Simulation summary

An arsenic-on-boron substitution (AsB) in Al7BN8 (space group No. 8) (an ordered alloy) was studied in DD-RSH-CAM (remark: this charge state isn't settled), where its nearest-neighbour distance d_NN of As (neighbour: N), charge +2 equals 1.81 Å, its off-centre displacement of the As atom at charge +2 equals 0.05 Å, its nearest-neighbour distance d_NN of As (neighbour: N), charge 0 equals 1.89 Å, its off-centre displacement of the As atom at charge 0 equals 0.05 Å, its nearest-neighbour distance d_NN of As (neighbour: N), charge -2 equals 1.96 Å and its off-centre displacement of the As atom at charge -2 equals 0.40 Å. Within HSE, the arsenic interstitial (As_i) in wurtzite AlN (remark: this charge state isn't settled) is found to have a nearest-neighbour distance d_NN of As (neighbour: N), charge +3 of 1.85 Å, a nearest-neighbour distance d_NN of As (neighbour: N), charge 0 of 1.79 Å and a nearest-neighbour distance d_NN of As (neighbour: N), charge -1 of 1.87 Å.